| Compound | Space group | Functional | Result |
|---|---|---|---|
| Ag3Pd4Sn | I4/mmm | r2SCAN meta-GGA | interband ε2 (0.5 eV) 47; interband ε2 (0.75 eV) 42; interband ε2 (1 eV) 25; interband ε2 (1.25 eV) 19; interband ε2 (1.5 eV) 18; interband ε2 (2 eV) 14 |
| AgAu4Sn | C2/m | r2SCAN meta-GGA | interband ε2 (0.5 eV) 75; interband ε2 (0.75 eV) 70; interband ε2 (1 eV) 49; interband ε2 (1.25 eV) 29; interband ε2 (1.5 eV) 24; interband ε2 (2 eV) 14 |
| BiGa4Sn | F-43m | r2SCAN meta-GGA | interband ε2 (3 eV) 6.4; interband ε2 (5 eV) 1.4 |
| Ca2RhPt3Sn4 | P-4m2 | r2SCAN meta-GGA | interband ε2 (0.5 eV) 57; interband ε2 (0.75 eV) 46; interband ε2 (1 eV) 41; interband ε2 (1.25 eV) 32; interband ε2 (1.5 eV) 24; interband ε2 (2 eV) 14 |
| AlNi2Tm2 | Immm | r2SCAN meta-GGA | interband ε2 (3 eV) 12; interband ε2 (5 eV) 5.9 |
| AgEu | Pnma | r2SCAN meta-GGA | interband ε2 (0.5 eV) 60; interband ε2 (0.75 eV) 39; interband ε2 (1 eV) 32; interband ε2 (1.25 eV) 24; interband ε2 (1.5 eV) 19; interband ε2 (2 eV) 12 |
| DyAl3 | R-3m | r2SCAN meta-GGA | interband ε2 (0.5 eV) 57; interband ε2 (0.75 eV) 37; interband ε2 (1 eV) 30; interband ε2 (1.25 eV) 32; interband ε2 (1.5 eV) 33; interband ε2 (2 eV) 28 |
| CaIn5 | Cmmm | r2SCAN meta-GGA | interband ε2 (3 eV) 7.8; interband ε2 (5 eV) 2.3 |
| Mn3C2 | R-3c | r2SCAN meta-GGA | interband ε2 (0.5 eV) 33; interband ε2 (0.75 eV) 29; interband ε2 (1 eV) 28; interband ε2 (1.25 eV) 31; interband ε2 (1.5 eV) 27; interband ε2 (2 eV) 24 |
| Ir5RuY6 | Immm | r2SCAN meta-GGA | interband ε2 (0.5 eV) 122; interband ε2 (0.75 eV) 69; interband ε2 (1 eV) 41; interband ε2 (1.25 eV) 25; interband ε2 (1.5 eV) 17; interband ε2 (2 eV) 8.9 |
| AlRh5Zn4 | P4/mmm | r2SCAN meta-GGA | interband ε2 (0.5 eV) 38; interband ε2 (0.75 eV) 18; interband ε2 (1 eV) 14; interband ε2 (1.25 eV) 12; interband ε2 (1.5 eV) 11; interband ε2 (2 eV) 13 |
| DyOsB2 | Pnma | r2SCAN meta-GGA | interband ε2 (0.5 eV) 61; interband ε2 (0.75 eV) 26; interband ε2 (1 eV) 17; interband ε2 (1.25 eV) 16; interband ε2 (1.5 eV) 21; interband ε2 (2 eV) 19 |
| AuPtZr4 | P4/mcc | r2SCAN meta-GGA | interband ε2 (0.5 eV) 140; interband ε2 (0.75 eV) 74; interband ε2 (1 eV) 52; interband ε2 (1.25 eV) 38; interband ε2 (1.5 eV) 30; interband ε2 (2 eV) 19 |
| SrTiPt2Al | I-4m2 | r2SCAN meta-GGA | interband ε2 (0.5 eV) 61; interband ε2 (0.75 eV) 24; interband ε2 (1 eV) 26; interband ε2 (1.25 eV) 20; interband ε2 (1.5 eV) 16; interband ε2 (2 eV) 17 |
| HfMg2N6Ta3 | C2/m | r2SCAN meta-GGA | interband ε2 (3 eV) 7.7; interband ε2 (5 eV) 3.3 |
| Pt6Zn8Ga | R-3 | r2SCAN meta-GGA | interband ε2 (0.5 eV) 70; interband ε2 (0.75 eV) 55; interband ε2 (1 eV) 37; interband ε2 (1.25 eV) 25; interband ε2 (1.5 eV) 14; interband ε2 (2 eV) 9.1 |
| Mo2NiPt | Pmmn | r2SCAN meta-GGA | interband ε2 (0.5 eV) 71; interband ε2 (0.75 eV) 55; interband ε2 (1 eV) 55; interband ε2 (1.25 eV) 42; interband ε2 (1.5 eV) 36; interband ε2 (2 eV) 33 |
| C2Mo3 | R-3c | r2SCAN meta-GGA | interband ε2 (3 eV) 16; interband ε2 (5 eV) 12 |
| La3Rh2Ag2Ge4 | Immm | r2SCAN meta-GGA | interband ε2 (0.5 eV) 50; interband ε2 (0.75 eV) 26; interband ε2 (1 eV) 27; interband ε2 (1.25 eV) 18; interband ε2 (1.5 eV) 15; interband ε2 (2 eV) 14 |
| Cu3ScZr | C2/m | r2SCAN meta-GGA | interband ε2 (0.5 eV) 68; interband ε2 (0.75 eV) 51; interband ε2 (1 eV) 43; interband ε2 (1.25 eV) 35; interband ε2 (1.5 eV) 29; interband ε2 (2 eV) 17 |
| Sr4Pt | Pm-3m | r2SCAN meta-GGA | interband ε2 (0.5 eV) 26; interband ε2 (0.75 eV) 32; interband ε2 (1 eV) 29; interband ε2 (1.25 eV) 24; interband ε2 (1.5 eV) 17; interband ε2 (2 eV) 6.1 |
| AuNiPt4 | P4/mmm | r2SCAN meta-GGA | interband ε2 (0.5 eV) 123; interband ε2 (0.75 eV) 75; interband ε2 (1 eV) 53; interband ε2 (1.25 eV) 36; interband ε2 (1.5 eV) 27; interband ε2 (2 eV) 18 |
| ordered Ba1.5Sr1.5Pd2 | Amm2 | r2SCAN meta-GGA | interband ε2 (0.5 eV) 41; interband ε2 (0.75 eV) 29; interband ε2 (1 eV) 25; interband ε2 (1.25 eV) 23; interband ε2 (1.5 eV) 17; interband ε2 (2 eV) 14 |
| AlPd5Se | P4/mmm | r2SCAN meta-GGA | interband ε2 (3 eV) 11; interband ε2 (5 eV) 5.3 |